Formula; Symmetry; Case; Method; Result
RhCu3H; R3m; (0001) surface; RPBE; adsorption energy of C by RPBE 2.36 eV
WMoB; Fmmm; -; DFT-r2SCAN; energy of formation -0.30 eV per atom
BaHfV2O8; C2/m; -; DFT-r2SCAN; "density 4.62 g/cm³; energy above competing phases -10 meV/atom; cohesive energy 6.47 eV/atom"
ZnBeO2; Pna21; (100) surface; DFT-r2SCAN; ionization potential 6.43 eV
PKU-5 (Al4B6O15); -; -; DFT-HSE06; calculated least direct gap 7.62 eV
NaBaV3O9; P-6c2, no. 188; -; DFT-HSE06; calculated band gap 4.62 eV
SnSbTe2I; P321; -; r2SCAN+rVV10; "density 5.73 g/cm³; energy above competing phases 23 meV/atom; cohesive energy 2.80 eV/atom"
Al2Te3; Cc, no. 9; Sb_Te defect; r2SCAN+rVV10, against HSE06's band edges; "defect's donor level, below the conduction-band bottom 1.62 eV; defect's acceptor level, above the valence-band top 1.22 eV; defect's deepest level, from the nearer band edge 0.86 eV; peak energy of the acceptor's emission 1.00 eV; defect's classical barrier to capture 1.13 eV"
BaIrAs2; Cmcm; neutral Ba vacancy; DFT-r2SCAN; change of the net moment by a vacancy 0.00 μB
rock-salt SrS; Fm-3m, no. 225; -; the study of doping limits (r2SCAN+rVV10, against HSE06's band edges); "n-type doping limit below the conduction-band bottom -1.50 eV; p-type doping limit above the valence-band top -0.48 eV"
HfPt2 (110) surface; I4/mmm, no. 139; -; DFT-r2SCAN; work function 4.45 eV
Sr2Pr2O5; R-3m; -; DFT-r2SCAN; "density 5.93 g/cm³; energy above competing phases 21 meV/atom"